Calculated properties

Task: estimate the harmonic transition-state theory on RPBE//rev-vdW-DF2 result for cyclo[C(CC)CHCHC(CH)CHCH]* + * → cyclo[C(C)CHCHC(CC)CHCH]* + H* over Ru(0001).
Answer: log10 of the forward rate constant in s⁻¹ (200 °C) 8.5, log10 of the forward rate constant in s⁻¹ (300 °C) 9.3, log10 of the forward rate constant in s⁻¹ (400 °C) 10.0 and log10 of the backward rate constant in s⁻¹ (300 °C, per site at unit coverages) 7.1